* the second transition state in the aqueous cleavage of the Si-O bond of Si(OH)2F-OSiH3 (a cluster model of SiO2) by OH⁻, 2 further explicit waters, etchant at 1 mol/L, associative path; at this point: Si-O breaks: ωB97M-V/SMD//B3LYP-D4 Wiberg bond index (WBI) for the Si-O bond to the departing group 0.20, intrinsic atomic orbital partial charge on the central silicon atom 1.95 e, net atomic charge of the leaving O from IAO population analysis -1.05 e
* second intermediate in the aqueous cleavage of the Si-O bond of Si(OH)2-O in the ring Si(OH)2O(Si(OH)2O)3 (a cluster model of SiO2) by HF2⁻, 3 further explicit waters, etchant at 1 mol/L, associative path; at this point: adduct: ωB97M-V/SMD//B3LYP-D4 Wiberg bond index (WBI) for the Si-O bond to the departing group 0.49, intrinsic atomic orbital partial charge on the central silicon atom 1.91 e, net atomic charge of the leaving O from IAO population analysis -0.99 e, bond order (Wiberg) of the new Si–F linkage 0.45
* the fourth transition state in the aqueous cleavage of the Si-O bond of SiF3-OSi(OH)3 (a cluster model of SiO2) by HF with acetic acid, 3 further explicit waters, etchant at 1 mol/L, its parts already together, associative path; at this point: Si-O breaks: ωB97M-V/SMD//B3LYP-D4 Wiberg bond index (WBI) for the Si-O bond to the departing group 0.03, intrinsic atomic orbital partial charge on the central silicon atom 2.07 e, net atomic charge of the leaving O from IAO population analysis -0.92 e
* second transition state for Si–O bond cleavage by aqueous F⁻ in the SiO$_2$ cluster model Si(OH)$_3$-OSi(OH)$_3$, 2 further explicit waters, etchant at 1 mol/L, associative path; at this point: Si-O breaks: ωB97M-V/SMD//B3LYP-D4 Wiberg bond index (WBI) for the Si-O bond to the departing group 0.18, intrinsic atomic orbital partial charge on the central silicon atom 1.95 e, net atomic charge of the leaving O from IAO population analysis -1.08 e
* the intermediate in the aqueous cleavage of the Si-O bond of Si(OSiH3)2Cl-OSiH3 (a cluster model of SiO2) by H3PO4, 3 further explicit waters, etchant at 1 mol/L, associative path; at this point: adduct: ωB97M-V/SMD//B3LYP-D4 Wiberg bond index (WBI) for the Si-O bond to the departing group 0.69, intrinsic atomic orbital partial charge on the central silicon atom 1.81 e, net atomic charge of the leaving O from IAO population analysis -0.99 e
* the fifth transition state in the aqueous cleavage of the Si-O bond of Si(OH)F2-OSiH3 (a cluster model of SiO2) by two HF, 3 further explicit waters, etchant at 1 mol/L, its parts already together, associative path; at this point: H transfer: ωB97M-V/SMD//B3LYP-D4 Wiberg bond index (WBI) for the Si-O bond to the departing group 0.46, intrinsic atomic orbital partial charge on the central silicon atom 1.99 e, net atomic charge of the leaving O from IAO population analysis -0.91 e
* the intermediate in the aqueous cleavage of the Si-O bond of Si(OSiH3)2(OCH3)-OSiH3 (a cluster model of SiO2) by OH⁻, 3 further explicit waters, etchant at 1 mol/L, associative path; at this point: adduct: ωB97M-V/SMD//B3LYP-D4 Wiberg bond index (WBI) for the Si-O bond to the departing group 0.55, intrinsic atomic orbital partial charge on the central silicon atom 1.84 e, net atomic charge of the leaving O from IAO population analysis -1.03 e
* first transition state in the aqueous cleavage of the Si-O bond of SiH3-OH by H3PO4, 3 further explicit waters, etchant at 1 mol/L, associative path; at this point: Si-O forms and 2 H transfers: ωB97M-V/SMD//B3LYP-D4 Wiberg bond index (WBI) for the Si-O bond to the departing group 0.52, intrinsic atomic orbital partial charge on the central silicon atom 0.99 e, net atomic charge of the leaving O from IAO population analysis -0.89 e, Wiberg index of the developing Si···O bond 0.33
* the second intermediate in the aqueous cleavage of the Si-O bond of Si(OSiH3)2(OH)-OSiH3 (a cluster model of SiO2) by water (helped by F⁻), 3 further explicit waters, etchant at 1 mol/L, associative path; at this point: adduct: ωB97M-V/SMD//B3LYP-D4 Wiberg bond index (WBI) for the Si-O bond to the departing group 0.52, intrinsic atomic orbital partial charge on the central silicon atom 1.85 e, net atomic charge of the leaving O from IAO population analysis -1.01 e
* the first intermediate in the aqueous cleavage of the Si-O bond of Si(OSiH3)2(OCH3)-OSiH3 (a cluster model of SiO2) by acid hydrolysis with H3O⁺, 3 further explicit waters, etchant at 1 mol/L, associative path; at this point: adduct: ωB97M-V/SMD//B3LYP-D4 Wiberg bond index (WBI) for the Si-O bond to the departing group 0.72, intrinsic atomic orbital partial charge on the central silicon atom 1.88 e, net atomic charge of the leaving O from IAO population analysis -1.01 e
* intermediate in the aqueous cleavage of the Si-O bond of Si(OH)3-OSiH3 (a cluster model of SiO2) by H2O2 (keeping its O-O bond), 3 further explicit waters, etchant at 1 mol/L, associative path; at this point: adduct: ωB97M-V/SMD//B3LYP-D4 Wiberg bond index (WBI) for the Si-O bond to the departing group 0.58, intrinsic atomic orbital partial charge on the central silicon atom 1.87 e, net atomic charge of the leaving O from IAO population analysis -1.05 e
* fourth transition state in the aqueous cleavage of the Si-O bond of SiF3-OSiH3 (a cluster model of SiO2) by NH3, 3 further explicit waters, etchant at 1 mol/L, associative path; at this point: Si-O breaks: ωB97M-V/SMD//B3LYP-D4 Wiberg bond index (WBI) for the Si-O bond to the departing group 0.07, intrinsic atomic orbital partial charge on the central silicon atom 2.00 e, net atomic charge of the leaving O from IAO population analysis -0.91 e
* second intermediate species formed as HF splits the silicon–oxygen bond of Si(OSiH$_3$)(OH)$_2$-OSiH$_3$ (a cluster mimicking SiO$_2$) in aqueous solution, 1 further explicit water, etchant at 1 mol/L, associative path; at this point: adduct: ωB97M-V/SMD//B3LYP-D4 Wiberg bond index (WBI) for the Si-O bond to the departing group 0.34, intrinsic atomic orbital partial charge on the central silicon atom 1.93 e, net atomic charge of the leaving O from IAO population analysis -0.84 e, bond order (Wiberg) of the new Si–F linkage 0.53
* fourth transition state in the aqueous cleavage of the Si-O bond of Si(OH)F2-OH by acid hydrolysis with H3O⁺, 3 further explicit waters, etchant at 1 mol/L, associative path; at this point: Si-O breaks: ωB97M-V/SMD//B3LYP-D4 Wiberg bond index (WBI) for the Si-O bond to the departing group 0.11, intrinsic atomic orbital partial charge on the central silicon atom 2.06 e, net atomic charge of the leaving O from IAO population analysis -0.77 e
* first transition state for Si-O bond cleavage by HF with H$_3$O⁺ in the SiO$_2$ cluster model SiF$_3$-OSi(OSiH$_3$)$_3$ in water, 3 further explicit waters, etchant at 1 mol/L, its parts already together, associative path; at this point: Si-F forms and H transfer: ωB97M-V/SMD//B3LYP-D4 Wiberg bond index (WBI) for the Si-O bond to the departing group 0.74, intrinsic atomic orbital partial charge on the central silicon atom 2.11 e, net atomic charge of the leaving O from IAO population analysis -1.00 e, Wiberg index of the developing Si···F bond 0.16
* the third transition state in the aqueous cleavage of the Si-O bond of Si(CH2Cl)(OH)2-OSiH3 (a cluster model of a low-k film or a silane's monolayer) by HF with H3O⁺, 3 further explicit waters, etchant at 1 mol/L, its parts already together, associative path; at this point: H transfer: ωB97M-V/SMD//B3LYP-D4 Wiberg bond index (WBI) for the Si-O bond to the departing group 0.37, intrinsic atomic orbital partial charge on the central silicon atom 1.84 e, net atomic charge of the leaving O from IAO population analysis -0.85 e
* first transition state in the aqueous cleavage of the Si-O bond of Si(OH)3-OH by H3PO4 with H3O⁺, 3 further explicit waters, etchant at 1 mol/L, its parts already together, associative path; at this point: Si-O forms: ωB97M-V/SMD//B3LYP-D4 Wiberg bond index (WBI) for the Si-O bond to the departing group 0.54, intrinsic atomic orbital partial charge on the central silicon atom 1.93 e, net atomic charge of the leaving O from IAO population analysis -0.73 e, Wiberg index of the developing Si···O bond 0.21
* second transition state in the aqueous cleavage of the Si-O bond of SiH3-OSiH3 (a cluster model of hydrogen silsesquioxane) by OH⁻, 3 further explicit waters, etchant at 1 mol/L, associative path; at this point: Si-O breaks: ωB97M-V/SMD//B3LYP-D4 Wiberg bond index (WBI) for the Si-O bond to the departing group 0.23, intrinsic atomic orbital partial charge on the central silicon atom 1.03 e, net atomic charge of the leaving O from IAO population analysis -1.03 e
* the intermediate in the aqueous cleavage of the Si-O bond of Si(OH)2(O⁻)-OSiH3 (a cluster model of SiO2 in an alkali) by water, 3 further explicit waters, in pure water, associative path; at this point: adduct: ωB97M-V/SMD//B3LYP-D4 Wiberg bond index (WBI) for the Si-O bond to the departing group 0.54, intrinsic atomic orbital partial charge on the central silicon atom 1.86 e, net atomic charge of the leaving O from IAO population analysis -1.05 e
* second intermediate in the aqueous cleavage of the Si-O bond of Si(OH)2F-OSiH3 (a cluster model of SiO2) by NH2OH (by its O), 3 further explicit waters, etchant at 1 mol/L, associative path; at this point: adduct: ωB97M-V/SMD//B3LYP-D4 Wiberg bond index (WBI) for the Si-O bond to the departing group 0.39, intrinsic atomic orbital partial charge on the central silicon atom 1.91 e, net atomic charge of the leaving O from IAO population analysis -0.85 e
* first intermediate in the aqueous cleavage of the Si-O bond of Si(OH)3-OSn(OH)3 (a cluster model of a silicate of Sn) by HF2⁻, 3 further explicit waters, etchant at 1 mol/L, associative path; at this point: adduct: ωB97M-V/SMD//B3LYP-D4 Wiberg bond index (WBI) for the Si-O bond to the departing group 0.74, intrinsic atomic orbital partial charge on the central silicon atom 1.88 e, net atomic charge of the leaving O from IAO population analysis -1.05 e, bond order (Wiberg) of the new Si–F linkage 0.42
* second transition state of NH$_3$-aided water attack on the SiO$_2$ model cluster Si(OSiH$_3$)(OH)$_2$-OSiH$_3$ in aqueous solution (Si–O cleavage pathway), 3 further explicit waters, etchant at 1 mol/L, associative path; at this point: Si-O breaks: ωB97M-V/SMD//B3LYP-D4 Wiberg bond index (WBI) for the Si-O bond to the departing group 0.21, intrinsic atomic orbital partial charge on the central silicon atom 1.89 e, net atomic charge of the leaving O from IAO population analysis -1.05 e
* third transition state in the aqueous cleavage of the Si-O bond of SiF2-O in the ring SiF2O(SiH2O) (a cluster model of strained SiO2) by HF2⁻, 3 further explicit waters, etchant at 1 mol/L, associative path; at this point: Si-F forms, Si-O breaks and 4 H transfers: ωB97M-V/SMD//B3LYP-D4 Wiberg bond index (WBI) for the Si-O bond to the departing group 0.46, intrinsic atomic orbital partial charge on the central silicon atom 1.92 e, net atomic charge of the leaving O from IAO population analysis -0.96 e, Wiberg index of the developing Si···F bond 0.21
* the second intermediate in the aqueous cleavage of the Si-O bond of Si(OH)3-OSi(OH)3 (a cluster model of SiO2) by HF with acetic acid, 3 further explicit waters, etchant at 1 mol/L, its parts already together, associative path; at this point: adduct: ωB97M-V/SMD//B3LYP-D4 Wiberg bond index (WBI) for the Si-O bond to the departing group 0.38, intrinsic atomic orbital partial charge on the central silicon atom 1.94 e, net atomic charge of the leaving O from IAO population analysis -0.85 e, bond order (Wiberg) of the new Si–F linkage 0.54